PBE0 predicts that an oxygen–hafnium divacancy in polar orthorhombic HfO2 (Pca21) (remark: v_Hf(-4) may not be converged; v_Hf can rearrange into a lower defect) has a binding energy (positive if they attract) (v_Hf(-4) + v_O(+2) → v_Hf–v_O(-2)) of 3.24 eV and a binding energy (positive if they attract) (v_Hf(-4) + v_O(+1) → v_Hf–v_O(-3)) of 1.83 eV.